Compound; Space group; Case; Functional; Result
GaHg₂AgS₄; I-42m, tetragonal; -; r2SCAN; "√⟨u_c²⟩ of Ag at 298 K 0.188 Å; rms thermal displacement of Ag atoms normal to the c axis at 298 K 0.184 Å; √⟨u_c²⟩ of Hg at 298 K 0.186 Å; rms thermal displacement of Hg atoms normal to the c axis at 298 K 0.185 Å; √⟨u_c²⟩ of Ga at 298 K 0.108 Å; rms thermal displacement of Ga atoms normal to the c axis at 298 K 0.114 Å"
CdCu₂SiTe₂S₂; Fmm2, orthorhombic; -; r2SCAN; "elastic stiffness constant C11 102 GPa; elastic stiffness constant C12 31.8 GPa; elastic stiffness constant C13 55.0 GPa; elastic stiffness constant C22 113 GPa; elastic stiffness constant C23 47.6 GPa; elastic stiffness constant C33 81.3 GPa"
orthorhombic MgSiN2; Pna21; -; r2SCAN; specific heat c at T = 300 K 0.760 J/(g K)
W₂Zn₂SrBa₃O₁₂; R3m, rhombohedral; p-type transport; r2SCAN with spin–orbit coupling; "S (300 K, doping 1e+18 cm⁻³) 704 uV/K; S (300 K, doping 1e+19 cm⁻³) 506 uV/K; S (300 K, doping 1e+20 cm⁻³) 314 uV/K; S (300 K, doping 1e+21 cm⁻³) 138 uV/K"
cubic SnCsBr₃; Pm-3m, cubic; -; HSE06 with spin–orbit coupling; "σ/τ (undoped, 300 K) 0.00055 ×10¹⁸ per Ω m s; σ/τ (undoped, 600 K) 0.039 ×10¹⁸ per Ω m s; σ/τ (undoped, 900 K) 0.22 ×10¹⁸ per Ω m s"
PtNa₂O₂; Immm, orthorhombic; CB electrons; r2SCAN with spin–orbit coupling; "S (300 K, doping 1e+18 cm⁻³) -611 uV/K; S (300 K, doping 1e+19 cm⁻³) -414 uV/K; S (300 K, doping 1e+20 cm⁻³) -232 uV/K; S (300 K, doping 1e+21 cm⁻³) -98 uV/K"
Zr₃O₃N₂; Cm, monoclinic; CB electrons; HSE06 with spin–orbit coupling; "S (600 K, doping 1e+18 cm⁻³) -646 uV/K; S (600 K, doping 1e+19 cm⁻³) -448 uV/K; S (600 K, doping 1e+20 cm⁻³) -253 uV/K; S (600 K, doping 1e+21 cm⁻³) -73 uV/K"
Fe3Ga4; C2/m; -; r2SCAN; "single-axis rms displacement u_rms (Fe, 0 K) 0.041 Å; single-axis rms displacement u_rms (Ga, 0 K) 0.044 Å"